First-principles data

formula & symmetry & functional & energy of mixing from LiZnP and LiCdP in the F-43m structure [meV/atom] \\
\hline
Li2ZnCdP2 & P-4m2 & LDA & 9.283 \\